DFT results

| Compound | Space group | Case | Functional | Zero-phonon transition energy for electron capture by the q = 0 defect [eV] | Franck–Condon shift for electron capture at charge 0 [eV] | Average phonon energy for electron capture in charge state 0 [meV] | Lower limit of the Huang-Rhys parameter for electron capture at q = 0 | Classical barrier for nonradiative electron capture in the 0 charge state [eV] | Peak emission energy E$_{em}$ for electron capture at charge 0 (if radiative) [eV] |
|---|---|---|---|---|---|---|---|---|---|
| cubic ordered BaZr$_{0.5}$Ti$_{0.5}$O$_3$ | Fm$\bar{3}$m, no. 225 | substitutional N impurity at the O site (NO) | r2SCAN with HSE06 band edges | 2.19 | 1.13 | 57 | 19.8 | 0.25 | 1.06 |